{"formula": "TiVWMoS8", "sg": "Pmm2", "xc": "PBE+D3(BJ)", "calculated density [g cm⁻³]": 5.085, "average distance from each atom to its closest neighbor [angstrom]": 2.377, "unit cell dimension a [angstrom]": 3.170, "lattice parameter b [angstrom]": 11.80, "unit-cell edge length c [angstrom]": 5.544, "average distance between V and its 6 nearest neighbours [angstrom]": 2.352}
{"formula": "Sn3Ge2Si", "sg": "P3m1", "case": "As at the Si position, 1 out of 4", "xc": "PET-OMat-S (machine-learned potential)", "energy of substitution [eV]": -0.20}
{"formula": "Sr2VO4", "case": "thin (001)-oriented layer, ca. 13 Å thick, outermost strontium exchanged for calcium", "xc": "PBEsol", "magnetic moment per atom [Bohr magnetons per atom]": 0.11}
{"formula": "Ta2NbGe3Si3(001) surface", "sg": "C2", "case": "6.7 Å thin film", "xc": "PBEsol", "average distance from each atom to its closest neighbor [angstrom]": 2.607, "film thickness measured between the outermost atomic centers [angstrom]": 4.870, "shortest interatomic contact [angstrom]": 2.558}
{"formula": "Zn2SeTe", "sg": "P3m1", "xc": "LDA", "reciprocal of the direction-averaged inverse hole effective mass [m0]": 0.200, "Hill-averaged shear modulus GH [GPa]": 27.54, "polycrystalline Young's modulus (Hill) [GPa]": 71.86, "C11 [GPa]": 100.2, "C12 [GPa]": 45.49}
{"formula": "Nb", "sg": "Im-3m", "case": "(111) surface, 6.7 Å film", "xc": "PBE", "DOS within ~0.2 eV of EF [states/eV per atom]": 1.080}
{"formula": "NbMoS4", "sg": "C2/m", "case": "2D slab, number of layers: 1", "xc": "LDA", "E_vac − EF [eV]": 6.23}
{"formula": "Al2AsSb", "sg": "P3m1", "case": "P substituting for As, 1 in 9", "xc": "PBEsol", "energy of substitution [eV]": -0.11}
{"formula": "FeB-type LaSi", "sg": "Pnma", "case": "(010) surface, 10.0 Å film", "xc": "PBE", "average distance from each atom to its closest neighbor [angstrom]": 2.783, "film thickness measured between the outermost atomic centers [angstrom]": 8.151, "shortest interatomic contact [angstrom]": 2.397}
{"formula": "NbSiC2", "sg": "P6_3mc", "case": "neutral C-site vacancy (next to 1 Nb and 3 Si), 32 atoms per supercell", "xc": "LDA", "DOS within ~0.4 eV of EF [states/eV per atom]": 0.450}
{"formula": "Mg2Zn2Si4P5N3", "sg": "P1", "xc": "LDA", "remark": "doubtful: it includes the strain energy of another functional's geometry", "alloy formation enthalpy from the P21 parent compounds MgZnSi2N4 and MgZnSi2P4 [meV/atom]": 108.7}
{"formula": "CoSi2(110) surface", "sg": "P4/mmm", "case": "9.5 Å thin film", "xc": "PBEsol", "average distance from each atom to its closest neighbor [angstrom]": 2.268, "film thickness measured between the outermost atomic centers [angstrom]": 7.840, "shortest interatomic contact [angstrom]": 2.205}